Crystal & Symmetry & System & Theory & Remark & Result \\
\hline
indium gallium zinc oxide (InGaZnO$_{4}$) & P2/m & Zn$_{\mathrm{Ga}}$–Zn$_{\mathrm{Ga}}$, Ga and Zn ordered in rows, charge 0, spin 1, about C2h symmetry, nucleus: Ga with 5 O at 1.86 to 2.20 Å, 3.8 Å from the atom with the most spin, mean of 4 alike & PBEsol on HSE06 geometries & a mean over unlike nuclei or directions; not a gapped ground state in this method & quadrupole coupling eQVzz/h of ⁶⁹Ga 12.0 MHz; net spin on the atom (in its Voronoi cell) 0.000 electrons \\
gallium mononitride (GaN) & - & point defect B$_{\mathrm{Ga}}$, charge +1, spin 1/2, about C3v symmetry, nucleus: Ga with 4 N at 1.93 to 1.94 Å, 1.93 Å from the atom with the most spin, mean of 3 alike & DD-PBE0 on HSE06 geometries & - & quadrupole coupling eQVzz/h of ⁶⁹Ga 12.5 MHz; net spin on the atom (in its Voronoi cell) -0.004 electrons \\
monoclinic gallium sesquioxide & - & point defect V$_{\mathrm{Ga}}$, charge 0, spin 1/2, on the Ga site with 4 O at a mean 1.84 Å, about C1 symmetry, nucleus: Ga with 6 O at 1.92 to 2.20 Å, 2.2 Å from the atom with the most spin & DFT-HSE06 & this charge is never the stable one; the sign means little, as η is near 1 & quadrupole coupling eQVzz/h of ⁶⁹Ga -19.8 MHz; field-gradient asymmetry η 1 \\